AsSb3Se3Te3 in Cm, monoclinic by optB88-vdW => CBM effective mass 0.14 mₑ